Computed values

crystal; case; theory; scandium 4s content of the orbital containing the added electron in the relaxed negative ion [%]; scandium 3d content of the orbital containing the added electron in the relaxed negative ion [%]; added-electron orbital character not attributable to occupied free-atom shells (geometry-optimized anion) [%]; RMS orbital radius of the additional electron in the relaxed negative ion [Å]
gaseous Sc(NH2)(OiPr)2; name: amidodiisopropoxoscandium; ωB97M-V//ωB97X-D3(BJ); 38; 29; 30; 2.7